crystal & symmetry & system & functional & result \\
\hline
alpha-quartz GeO2 & P3221 & (0001) surface, 9.6 Å film & RPBE & E_surf 0.5 J m⁻² \\
LaIr2As2 & P4/nmm & - & DFT (PBE) & volume per atom 19 Å^3/atom \\